Simulation summary

BiSbSTe2 in C2/m by DFT-PBE → mean electron mass 0.16 m_e
Bi3SbSe2Te4, atomically thin sheet by DFT-PBEsol → lattice constant a 4.233 Å, lattice constant b 7.347 Å, mean distance to the nearest neighbour 2.974 Å, height between the outermost atoms 7.417 Å, mean distance from Se to its 3 nearest neighbours 2.949 Å